Computed values

Within PW91, CdMgO2(110) (P4/mmm) (11.5 Å slab) (remark: doubtful: it includes the strain energy of another functional's geometry) is found to have an E_surf of 0.45 J/m². niobium monophosphide (I41md) was studied in DFT-LDA, where its volume per atom equals 15.3 Å³/atom. As-site Si in In2PAs (C222) (+1% (110) biaxial strain ({100} of the parent cubic lattice), 1 out of 8 replaced) was studied in r2SCAN meta-GGA (remark: doubtful: it includes the strain energy of another functional's geometry), where its substitutional energy equals 1.78 eV. WCrNb5TiC4 (Pm) was studied in DFT (PBEsol), where its enthalpy of formation equals -0.47 eV/atom. A neutral In interstitial in Cd2In3GaO8 (R-3m) (28-atom cell) was studied in DFT (PBEsol), where its largest host-atom relaxation distance equals 1.888 Å. FeNi(10-10) (R-3m) (4.3 Å slab) was studied in DFT (PBEsol), where its workfunction equals 4.72 eV. Cd3SSe2(100) (I-4m2) (8.6 Å slab) was studied in r2SCAN meta-GGA, where its theoretical Eg^dir equals 1.831 eV. Si3Sn2C (P321) was studied in DFT (PBEsol) (remark: doubtful), where its mean electronic dielectric constant ε∞ equals 17.56 and its zero-frequency electronic refractive index (directional average) equals 4.190.